Simulation summary

| Formula | Space group | System | Method | Result |
|---|---|---|---|---|
| (010)-oriented KRbSe5 surface | #8 | t_film = 8.4 Å | HSE06 | VBM depth below vacuum 4.67 eV |
| In3AsSb2 | Cm | neutral Sb interstitial, 24-atom cell | PBEsol | density of electronic states g(E) within roughly 0.4 eV on either side of the Fermi level 0.392 states/eV per atom |